Computed values

Formula & Space group & Theory & Remark & Result \\
\hline
Pd12Cu3Al & P4/mmm, tetragonal & r2SCAN & - & Pd 4d orbital occupancy per atom 9.3; centre of gravity of the occupied Pd 4d states with respect to the Fermi energy -2.72 eV; Cu 3d orbital occupancy per atom 9.8; centre of gravity of the occupied Cu 3d states with respect to the Fermi energy -2.12 eV; Al 3p orbital occupancy per atom 2.0; centre of gravity of the occupied Al 3p states with respect to the Fermi energy -4.00 eV \\
FePtO2 & R-3m & r²SCAN+U & - & Fe 3d projected DOS at the Fermi level (states/eV per Fe atom) 0.029; Pt 5d projected DOS at the Fermi level (states/eV per Pt atom) 0.33; O 2p projected DOS at the Fermi level (states/eV per O atom) 0.010 \\
Ba2YPtO6 & Fm-3m, cubic & r2SCAN & - & closest Pt–O contact distance 1.98 Å; closest Y–O contact distance 2.20 Å; closest Ba–O contact distance 2.96 Å \\
Sr2LaGa4 & Immm, orthorhombic & r2SCAN & - & interband ε2 at 3 eV 9.5; interband ε2 at 5 eV 7.0 \\
Ba2Pd2Ga3 & C2/m, monoclinic & r2SCAN & - & ⟨q_Bader⟩(Ba) 1.13 e; ⟨q_Bader⟩(Pd) -0.91 e; ⟨q_Bader⟩(Ga) -0.15 e \\
VO2Te & C2/m, monoclinic & r²SCAN+U & - & ε′(633 nm) -7.2; imaginary permittivity ε″ at 633 nm 6.7 \\
NdAlGe2O7 & P21/c, monoclinic & r²SCAN shifted to the HSE06 gap & 4f levels left out & photon energy at which the direct absorption coefficient reaches 1 μm⁻¹ 5.80 eV; computed blueshift of the absorption onset from the bandgap 0.43 eV; photon energy at which the direct absorption coefficient reaches 10 μm⁻¹ 6.63 eV; α_dir(589 nm) 0.00 per μm; ideal PCE at 0.5 μm absorber thickness (direct transitions only) 0.0 % \\
Tl2PrPmS4 & P2/m, monoclinic & r²SCAN+rVV10 & - & effective mass of holes along c* 0.23 mₑ; hole effective mass along [010] 0.50 mₑ; hole eff. mass (a direction) 0.50 mₑ \\
CsCu(SO4)2 & C2/m & r2SCAN & - & magnetization M 0.00 μ_B/atom \\
La8PtAu2 & C2/m, monoclinic & r2SCAN & - & La 5d orbital occupancy per atom 2.3; centre of gravity of the occupied La 5d states with respect to the Fermi energy -1.39 eV; La 4f orbital occupancy per atom 0.1; centre of gravity of the occupied La 4f states with respect to the Fermi energy -1.33 eV; Pt 5d orbital occupancy per atom 8.9; centre of gravity of the occupied Pt 5d states with respect to the Fermi energy -3.43 eV \\
UPuRuPd & F-43m & r2SCAN & - & E_f -0.38 eV/atom \\
NaAuP & C2/m & r2SCAN & - & volume-normalized absorption cross section of a small nanosphere in water (400–700 nm) 14 μm²/μm³; volume-normalized absorption cross section of a small nanosphere in water (700–1350 nm) 3.5 μm²/μm³ \\